Computed values

According to scalar-relativistic r2SCAN, an isolated system of one neutral titanium atom and one neutral selenium atom (different orbitals for different spins, lowest state found) has an expectation value of S² at a separation of 0.6 Å of 0.00, an expectation value of S² at a separation of 0.7 Å of 0.00, an expectation value of S² at a separation of 0.8 Å of 0.00, an expectation value of S² at a separation of 0.9 Å of 0.00, an expectation value of S² at a separation of 1 Å of 2.00 and an expectation value of S² at a separation of 1.1 Å of 6.01.

At the DFT-LDA level, TiO2 in the rutile structure with In on 2 of the Ti sites and Li on 2 of the interstitial sites in 8 formula units (lowest-energy arrangement identified, unstressed, C2, a ≤ b in the ideal rutile setting, single-domain constant-strain response at 0 K) (remark: the same calculation in r2SCAN+rVV10 missed its lab check; the cell is polar, so this may be a frozen ferroelectric's response; undoped rutile TiO2 comes out much too soft) shows a mean static relative permittivity of 50.5, a static dielectric constant along a of 38.0, a static permittivity ε_b of 41.2 and a c-axis static dielectric constant of 72.2.

At the RPBE//rev-vdW-DF2 level, the surface step CCHCHCHO* + O* → CCHCCHO* + OH* on the (321) face of molybdenum shows an E_act vs. separately adsorbed reactants of 1.70 eV.

According to GGA-PBEsol, the solute Ru on the (111) surface of copper (Cu) (Fm-3m) (stepped (557) surface, unreconstructed, close-packed {100}-faceted steps, 12.4 Å terraces, Ru spacing 7.6 Å along the step, referenced to substitutional Ru on a mid-terrace top-layer Cu site) (remark: not checked against measurements) has a site energy for substitution of a step-edge Cu atom of 0.53 eV, a substitutional site energy at a surface-layer Cu position at the step bottom of -0.12 eV, a site energy of the solute adsorbed at the step, with a bulk reservoir for the extra copper atom of 1.26 eV and an E_site (solute adatom on the terrace, μ_Cu = E_bulk per atom) of 2.47 eV.